DFT results

Co4In3Ni3 (space group P3m1) (on the lattice of Co4Pd3Ni3) was studied in DFT-PBEsol, where its N(E) within ~0.2 eV of EF equals 0.970 states/eV per atom, its spin polarization near the Fermi level equals -55.75 % and its maximum local spin moment equals 1.720 μB.
Sc5In4Sn (space group P4/mmm) was studied in DFT-PBEsol, where its N(E) within ~0.2 eV of EF equals 1.092 states/eV per atom.